Calculated properties

monoclinic RbTl4Cl5 in P21 was studied in r2SCAN+rVV10, where its volumetric mass density equals 5.74 g/cm3, its signed distance to the hull of all other phases (positive above) equals 40 meV per atom and its energy of cohesion equals 3.07 eV/atom.

Mn2Th4P3N4 in I4/mmm was studied in DFT-r2SCAN, where its volumetric mass density equals 8.00 g/cm3, its energy of cohesion equals 6.11 eV/atom and its electronic DOS g(EF) equals 0.34 per eV per atom.